Computed values

Calculations on orthorhombic BaCaPb4 in Pnma, no. 62 with HSE06 yield an electronic DOS in a window of about ±0.4 eV centered on the Fermi energy of 0.409 states/eV per atom. Calculations on In2B3P4Sb in Cm with r²SCAN (remark: doubtful: the gap is so narrow that the bands may be crossed or inverted) yield a calculated band gap Eg of 0.1 eV. Calculations on orthorhombic RhAgCu2 in Pmm2, no. 25 with r²SCAN yield an elastic-constant Debye temperature TD of 310.1 K. Calculations on CrMnAs2 in Pmn21 (+1% biaxial strain in the (100) plane, other dimensions held) with r²SCAN yield a total magnetic moment per atom of 1.1 Bohr magnetons per atom. Calculations on Ru11Si5 in Pm-3m with PBEsol+SOC yield a total magnetic moment per atom of 0.2 Bohr magnetons per atom. With SOGGA, we obtain for triclinic C16H12N8Se2 in P-1, no. 2 (at 1.5 GPa) a calculated minimum direct band gap of 1.871 eV. Calculations on BaAsTe2F in C2/m with r2SCAN+D3(BJ) (remark: doubtful: the gap is so narrow that the bands may be inverted) yield a directional harmonic mean hole mass ⟨1/mh*⟩⁻¹ of 1.087 mₑ. With SevenNet-l3i5 (machine-learned potential), we obtain for cubic W3Au in Pm-3n, no. 223 a volume per atom of 17 Å³/atom. Calculations on TiNi2Al in P4/mmm with r²SCAN yield a calculated band gap Eg of 0.0 eV. In the lab, TiNi2Al (Heusler, Fm-3m) shows a band gap of 0 eV (a metal, no gap). With HSE12s, we obtain for MgAg2ZrSe4 in I-4 a volume per atom of 28 Å³/atom. With PBEsol, we obtain for cubic SnS2 in Fd-3m, no. 227 a CBM effective mass of 0.40 mₑ. With r²SCAN, we obtain for hexagonal Ti2ZnN in P63/mmc, no. 194 a bulk elastic modulus of 151 GPa. With TM, we obtain for tetragonal YTiZrIr2 in I-4m2, no. 119 a volume per atom of 20 Å³/atom. With MACE-MPA-0 (machine-learned potential), we obtain for cubic Mg6GeO8 in Fm-3m, no. 225 a bulk elastic modulus of 132 GPa. With PBEsol, we obtain for orthorhombic Ba4SSe3 in Cmmm, no. 65 a volume per atom of 34 Å³/atom. With r²SCAN, we obtain for orthorhombic MnFe8Ni3 in Pmmm, no. 47 a longitudinal sound velocity vl (polycrystalline) of 6.022 km/s, a vt (polycrystal) of 3.250 km/s and an elastic-constant Debye temperature TD of 475.5 K. Calculations on monoclinic Ca5CrSe6 in C2/m, no. 12 with HSE06 yield a calculated band gap Eg of 1.9 eV. Calculations on orthorhombic Cd4Hg2SeSTe4 in C222, no. 21 with PET-OMat-S+D3(BJ) (machine-learned potential) yield a volume per atom of 32 Å³/atom. Calculations on rhombohedral GeSi2C2 in R3m, no. 160 with rev-vdW-DF2 yield a volume per atom of 13 Å³/atom. With rVV10, we obtain for orthorhombic C10H6As4Se4 in Fmmm, no. 69 (remark: without LO-TO splitting) a maximum zone-center phonon frequency (no LO-TO splitting) of 3085 cm-1. Calculations on NiAs-type TiSb in P63/mmc with PBEsol (remark: without LO-TO splitting) yield a maximum zone-center phonon frequency (no LO-TO splitting) of 247 cm-1. With PBEsol, we obtain for tetragonal Re4Fe2PdNi3 in P4mm, no. 99 an electronic DOS in a window of about ±0.2 eV centered on the Fermi energy of 1.039 states/eV per atom, an electron spin polarization in an energy window around EF of 9.61 % and a largest local spin magnetic moment μ_spin of 1.991 Bohr magnetons. Calculations on monoclinic BaAs2F8 in C2/m, no. 12 with HSE06+D3 yield a calculated band gap Eg of 6.2 eV. Calculations on monoclinic WMoRuCo5 in C2, no. 5 (-2.4% uniaxial strain along [010], other dimensions held) with PBEsol yield an electronic DOS in a window of about ±0.4 eV centered on the Fermi energy of 0.883 states/eV per atom, a strain energy of 11.70 meV/atom and a uniaxial tensile stress (negative in compression) of -13.90 GPa. Calculations on cubic LaAlF6 in Fm-3m, no. 225 (-1% uniaxial strain along [110]) with EV93 (remark: doubtful) yield a directional harmonic mean hole mass ⟨1/mh*⟩⁻¹ of 5.821 mₑ. Calculations on wurtzite InAs in P63mc (+3% uniaxial strain along [0001], other dimensions held) with PET-MAD-S 1.6 (machine-learned potential) yield a strain energy of 8.583 meV/atom and a uniaxial tensile stress (negative in compression) of 3.161 GPa. With PBEsol+DMFT, we obtain for orthorhombic V2Pt3 in Immm, no. 71 (at 4.5 GPa) a long-time d-shell moment in the paramagnet (maximum over sites) of 0.366 Bohr magnetons, a maximum short-time (τ = 0) d-shell moment of 1.933 Bohr magnetons and a quasiparticle mass renormalization of 1.332. Calculations on cubic AgRa2ReO6 in Fm-3m, no. 225 with MS-PBEl yield a CBM effective mass of 2.99 mₑ. Calculations on monoclinic C6F4I2 in P21/c, no. 14 with rVV10 yield a directional harmonic mean hole mass ⟨1/mh*⟩⁻¹ of 1.630 mₑ. With PBEsol, we obtain for tetragonal Y4AlSb5 in I4/m, no. 87 a volume per atom of 28 Å³/atom. With PBEsol, we obtain for Hf3NbN in Pm-3m an E_f of -0.8 eV/atom. With PBEsol, we obtain for calcium ferrite-type CaAl2O4 in Pnma (at 16 GPa) a calculated minimum direct band gap of 4.838 eV.